First-principles data

Experiment gives AsS (C2/c) a formation enthalpy of -31 kJ/mol (β, 298.15 K). With PBEsol+D3, we obtain for arsenic monosulfide (space group C2/c) (remark: doubtful: it includes the strain energy of another functional's geometry) a formation energy per atom of -0.1 eV atom⁻¹. With r2SCAN+SOC, we obtain for GeSc$_{2}$Te$_{4}$ (space group I$\bar{4}$m2) (remark: doubtful: it includes the strain energy of another functional's geometry) a formation energy per atom of -0.9 eV atom⁻¹. Calculations on Zr3Ti2VNi2 (space group C2) with PET-OMat-S (machine-learned potential) yield an average volume per atom of 17 A^3/atom. With HSE, we obtain for AuNi$_{6}$Ir (space group P4/mmm) a formation energy per atom of -0.1 eV atom⁻¹. Calculations on K$_{2}$TeCl$_{4}$Br$_{2}$ (space group I4/mmm) with PET-OMAD-S (machine-learned potential) yield an average volume per atom of 30 A^3/atom. With r²SCAN, we obtain for BiZrSrSbO$_{8}$ (space group Cm) an average volume per atom of 14 A^3/atom. Calculations on IrCoV$_{2}$Si$_{2}$ (space group P$\bar{4}$m2) (-1% uniaxial deformation along [110]) with HSE yield a length of lattice vector a of 3.879 Å, a c-axis length of 11.20 Å, a crystallographic density D$_{x}$ of 8.070 g/cm³, a mean nearest-neighbour distance of 2.372 Å, a minimum first-shell coordination distance d$_{min}$ of Co of 2.332 Å and a d$_{max}$ from Co to its first coordination shell of 2.352 Å. Calculations on Ga2Ge3S3Te3 (space group R3m) with r2SCAN+SOC (remark: doubtful: it includes the strain energy of another functional's geometry) yield a formation energy per atom of -0.2 eV atom⁻¹. With r²SCAN, we obtain for GaBAs$_{2}$ (space group R3m) (fixed InBAs$_{2}$ cell) a mean nearest-neighbour distance of 2.283 Å and a mean distance d$_{avg}$ of the 4 nearest atoms from the Ga site of 2.480 Å. In experiments on unstrained CdSnO3 (ilmenite, R-3), the band gap is 3.07 eV. With HSE, we obtain for ilmenite cadmium metastannate (ε = +2% along [11$\bar{2}$0], all other strain components zero) a calculated E$_{gap}$ of 2.7 eV. Calculations on Ni2CoPb (space group F-43m) (on the lattice of Ni2CoSn) with GGA-PBEsol (remark: doubtful) yield a total magnetic moment per atom of 0.0 μB/atom. Calculations on Au$_{7}$Co (space group I4/mmm) with BEEF-vdW yield a calculated E$_{gap}$ of 0.0 eV.